Calculated properties

NiAs-type AlP (P6_3/mmc, #194) by HSE06 → calculated E_g 0.0 eV [measured: AlP (cubic, F-43m): band gap = 2.42 eV]
triclinic C14H14Cl2HgN2O (P-1, #2), at 3 GPa by vdW-DF3-opt1 → calculated E_g 2.1 eV
hexagonal Kr (P6_3/mmc, #194) by DD-RSH-CAM → calculated E_g 12.6 eV [measured: Kr (solid, Fm-3m): band gap = 11.61 eV]
tetragonal LuGa2Al2 (I4/mmm, #139) by HSEsol → calculated E_g 0.0 eV
tetragonal PbSiP2 (I-42d, #122) by HSE06 → calculated E_g 0.3 eV
pyrite-type GeN2, biaxial ε_∥ = +0.5%, (001) plane by HSE06 → calculated E_g 3.8 eV
tetragonal La2Ir3CuGa4 (P-4m2, #115), biaxial ε_∥ = -1%, (110) plane by optB88-vdW → calculated E_g 0.0 eV
monoclinic Sn8TeSe7 (Cm, #8), fixed Sn8TeS7 cell by HSE06 → calculated E_g 0.5 eV
orthorhombic FePt (Pmma, #51) by HSE06 → calculated E_g 0.0 eV [measured: FePt (P4/mmm): band gap = 0 eV (metallic, no gap)]
ZrSiS4 (I41/a) by HSE06 → calculated E_g 1.4 eV
orthorhombic BaPbSnO4 (Cmc2_1, #36) by r2SCAN0 → calculated E_g 5.1 eV
orthorhombic TiNbCo5Pt (Pmm2, #25) by vdW-DF-cx → calculated E_g 0.0 eV
monoclinic C8H6Te2 (P2_1/c, #14), at 1 GPa by r2SCAN → calculated E_g 2.0 eV
orthorhombic Hf2SiGeO8 (Cmmm, #65) by r2SCAN → calculated E_g 2.2 eV
triclinic CuAs2O6 (P-1, #2), -1.6% [010] uniaxial strain by CAM-B3LYP → calculated E_g 7.2 eV
monoclinic RhMn3Ag2 (Pm, #6) by GAM → calculated E_g 0.0 eV
orthorhombic Ta2WCo5 (Pmmm, #47) by PBEsol → calculated E_g 0.0 eV
orthorhombic Zn2Hg2S3Te (Pmmm, #47) by HSE06 → calculated E_g 0.0 eV
tetragonal NaMoIn2F6 (P4/mmm, #123), P4/mmm chemical order, 33% hetero-pairs by TPSSh → calculated E_g 2.0 eV
tetragonal Nb3Pd4 (I4/mmm, #139) by r2SCAN → calculated E_g 0.0 eV
triclinic Pd2Au5AgHg (P-1, #2), P-1 chemical order, 0% hetero-pairs by r2SCAN → calculated E_g 0.0 eV
trigonal InGa2TeSe2 (P3m1, #156), at 2 GPa by HSE06+D3 → calculated E_g 0.9 eV
Nb2S3Te, two-dimensional structure by GAM → calculated E_g 0.0 eV
tetragonal AgSbS2 (I4_1/amd, #141) by mBJ → calculated E_g 0.0 eV [measured: AgSbS2 (phase not stated): band gap = 1.73 eV]
tetragonal Mn3Fe3Co2Ni2 (P4mm, #99), biaxial ε_∥ = -2.25%, (001) plane by PBEsol (remark: doubtful) → calculated E_g 0.0 eV
tetragonal BaCoGa6 (P4/mmm, #123), at 15 GPa by MS-PBEl → calculated E_g 0.0 eV
monoclinic ScIn2SiS2 (C2/c, #15), at 4 GPa by BEEF-vdW → calculated E_g 0.0 eV
monoclinic Sb2O3 (P2_1/m, #11) by r2SCAN+D4 → calculated E_g 3.3 eV [measured: Sb2O3 (phase not stated): band gap = 4.2 eV]
tetragonal SrNiRuGe2 (I-4m2, #119), biaxial ε_∥ = -1.6%, (100) plane by r2SCAN-L → calculated E_g 0.0 eV
trigonal Ti4S4Se3Te (P3m1, #156), fixed Hf4S4Se3Te cell by HSE06+D3(BJ) → calculated E_g 0.0 eV
rhombohedral Hf6NO (R-3, #148), at 1.5 GPa by optB88-vdW → calculated E_g 0.0 eV
orthorhombic CaZrO3, +2.4% equibiaxial strain in (010), other strain components zero by HSE06 → calculated E_g 5.5 eV